First-principles data

We ran HSE06 + spin-orbit coupling on electrons in the conduction band of cubic HfS₂ [Fd3̄m] and found that its peak relaxation-time-normalized power factor at room temperature is 4.8 ×10¹⁰ W/(m K² s), its peak relaxation-time-normalized power factor at 600 K is 13 ×10¹⁰ W/(m K² s) and its peak relaxation-time-normalized power factor at 900 K is 25 ×10¹⁰ W/(m K² s).
When hole transport in monoclinic PtSeO₃ [P2₁/m] is calculated with r2SCAN + spin-orbit coupling, the peak relaxation-time-normalized power factor at room temperature is 13 ×10¹⁰ W/(m K² s), the peak relaxation-time-normalized power factor at 600 K is 23 ×10¹⁰ W/(m K² s) and the peak relaxation-time-normalized power factor at 900 K is 24 ×10¹⁰ W/(m K² s).
When electrons in BaMg5Sb4 [P-3m1] is calculated with r2SCAN + spin-orbit coupling (remark: The undoped crystal's own electrons and holes change the coefficient by 10 μV/K or more up to 10¹⁸ per cm³ at 600 K and up to 10¹⁹ at 900 K, and the second set's often at heavier doping and lower temperature too. Those values hang on the gap, and on giving electrons and holes the same relaxation time. r2SCAN usually makes a gap too narrow. HSE06 gives these bands a gap of 0.65 eV), the peak relaxation-time-normalized power factor at room temperature is 12 ×10¹⁰ W/(m K² s), the peak relaxation-time-normalized power factor at 600 K is 30 ×10¹⁰ W/(m K² s) and the peak relaxation-time-normalized power factor at 900 K is 52 ×10¹⁰ W/(m K² s).
When holes in HfTiS6 [Pm] is calculated with HSE06 + spin-orbit coupling, the (S²σ/τ)_max at room temperature subject to abs(S) ≥ 100 μV/K is 8.5 ×10¹⁰ W/(m K² s).
When electrons in Sr2Nb2O7 [Cmc21] is calculated with HSE06 + spin-orbit coupling, the peak relaxation-time-normalized power factor at room temperature is 5.5 ×10¹⁰ W/(m K² s), the peak relaxation-time-normalized power factor at 600 K is 15 ×10¹⁰ W/(m K² s) and the peak relaxation-time-normalized power factor at 900 K is 25 ×10¹⁰ W/(m K² s).
When holes in Zr2Pt2AlSb [I-42d] is calculated with r2SCAN + spin-orbit coupling (remark: The undoped crystal's own electrons and holes change the coefficient by 10 μV/K or more up to 10¹⁸ per cm³ at 900 K, and the second set's often at heavier doping and lower temperature too. Those values hang on the gap, and on giving electrons and holes the same relaxation time. HSE06 gives these bands a gap of 1.33 eV), the peak relaxation-time-normalized power factor at room temperature is 9.9 ×10¹⁰ W/(m K² s), the peak relaxation-time-normalized power factor at 600 K is 19 ×10¹⁰ W/(m K² s) and the peak relaxation-time-normalized power factor at 900 K is 24 ×10¹⁰ W/(m K² s).
When hole transport in rhombohedral TiS₂ [R3̄m] is calculated with HSE06 + spin-orbit coupling, the peak relaxation-time-normalized power factor at room temperature is 10 ×10¹⁰ W/(m K² s), the peak relaxation-time-normalized power factor at 600 K is 28 ×10¹⁰ W/(m K² s) and the peak relaxation-time-normalized power factor at 900 K is 48 ×10¹⁰ W/(m K² s).
We ran r2SCAN + spin-orbit coupling on hole transport in monoclinic Cu₂ZrTe₃ [C2/m] (remark: The undoped crystal's own electrons and holes change the coefficient by 10 μV/K or more up to 10¹⁹ per cm³ at 300 K, up to 10²⁰ at 600 K and up to 10²⁰ at 900 K, and the second set's often at heavier doping and lower temperature too. Those values, of which some even have their sign reversed, hang on the overlap, and on giving electrons and holes the same relaxation time. r2SCAN can close a real gap. HSE06 gives these bands a gap of 0.19 eV) and found that its peak relaxation-time-normalized power factor at room temperature is 2.4 ×10¹⁰ W/(m K² s), its peak relaxation-time-normalized power factor at 600 K is 7.2 ×10¹⁰ W/(m K² s) and its peak relaxation-time-normalized power factor at 900 K is 14 ×10¹⁰ W/(m K² s).
When hole transport in orthorhombic RbNa₂BO₃ [Pmmn] is calculated with HSE06 + spin-orbit coupling, the peak relaxation-time-normalized power factor at room temperature is 9.7 ×10¹⁰ W/(m K² s), the peak relaxation-time-normalized power factor at 600 K is 21 ×10¹⁰ W/(m K² s) and the peak relaxation-time-normalized power factor at 900 K is 25 ×10¹⁰ W/(m K² s).
When electrons in the conduction band of monoclinic Pd₂P₂O₇ [C2/c] is calculated with r2SCAN + spin-orbit coupling (remark: The undoped crystal's own electrons and holes change the coefficient by 10 μV/K or more up to 10¹⁸ per cm³ at 900 K, and the second set's often at heavier doping and lower temperature too. Those values hang on the gap, and on giving electrons and holes the same relaxation time. r2SCAN usually makes a gap too narrow. HSE06 gives these bands a gap of 2.85 eV), the (S²σ/τ)_max at room temperature subject to abs(S) ≥ 100 μV/K is 12 ×10¹⁰ W/(m K² s).
When electrons in the conduction band of monoclinic Hf₂TiNi₂Pd₂As₄ [Pm] is calculated with HSE06 + spin-orbit coupling, the peak relaxation-time-normalized power factor at room temperature is 3.5 ×10¹⁰ W/(m K² s), the peak relaxation-time-normalized power factor at 600 K is 9.4 ×10¹⁰ W/(m K² s) and the peak relaxation-time-normalized power factor at 900 K is 11 ×10¹⁰ W/(m K² s).
We ran r2SCAN + spin-orbit coupling on electrons in Cd2Sn2SbAs3 [C2] (remark: The undoped crystal's own electrons and holes change the coefficient by 10 μV/K or more up to 10¹⁸ per cm³ at 300 K, up to 10¹⁸ at 600 K and up to 10¹⁹ at 900 K, and the second set's often at heavier doping and lower temperature too. Those values hang on the gap, and on giving electrons and holes the same relaxation time. r2SCAN usually makes a gap too narrow. HSE06 gives these bands a gap of 0.11 eV) and found that its peak relaxation-time-normalized power factor at room temperature is 0.77 ×10¹⁰ W/(m K² s), its peak relaxation-time-normalized power factor at 600 K is 4.6 ×10¹⁰ W/(m K² s) and its peak relaxation-time-normalized power factor at 900 K is 13 ×10¹⁰ W/(m K² s).